First-principles data

| compound | symmetry | system | method | result | lab value |
|---|---|---|---|---|---|
| orthorhombic SnO (stannous oxide) | Cmce | Cmc2₁ starting structure | r2SCAN+D3(BJ) | density 6.284 g/cm³; mean distance to the nearest neighbour 2.136 Å; lattice constant a 4.504 Å; lattice constant b 5.197 Å; lattice constant c 12.17 Å; shortest distance from Sn to another atom 2.136 Å | SnO (tetragonal, P4/nmm): density = 6.39 g/cm³ |
| orthorhombic Ge2N2O | Cmc21 | -1.5% strain along [001], no Poisson relaxation | PBEsol | hole mass (harmonic mean over directions) 1.760 m_e; energy relative to the unstrained cell 2.497 meV/atom; uniaxial stress, positive in tension -3.345 GPa | - |